compound  system  method  remark  log10 of net reaction events per site per second at 150 °C, disregarding competing reactions  log10 of net reaction events per site per second at 250 °C, disregarding competing reactions  log10 of net reaction events per site per second at 350 °C, disregarding competing reactions
methylated amorphous SiO2 (a model of SiOCH), with 2.8 Si-CH3 and 1.4 OH per nm²  reaction [C4H10O3P]* + Ru(PhEt)(Et-chd) → [C4H10O3P]Ru(PhEt)* + Et-chd (Ru(PhEt)(Et-chd) = (1-ethyl-1,4-cyclohexadiene)(ethylbenzene)ruthenium) at a full inhibitor layer of butylphosphonic acid (bound by BuPO3H2 + OH* → PC4H10O3* + H2O; 0.7 per nm²), 1.45 nm² cell, gas at 10 Pa  transition-state theory on HSE06-D3(BJ)//r2SCAN+rVV10  not checked against measurements; from a constrained structure, not a true saddle; one patch of a glass that a learned potential made; the constraint may raise the top; the products lie above the transition state; the slab may have a lower form; with estimated vibrations  -28.7  -23.2  -19.5